orthorhombic Ta8In2SnPbC4 (Imm2)
functional: r2SCAN+rVV10
remark: doubtful: it includes the strain energy of another functional's geometry
ΔE_mix vs. P-6m2 Ta4InSnC2 and P-6m2 Ta4InPbC2: 2.062 meV per atom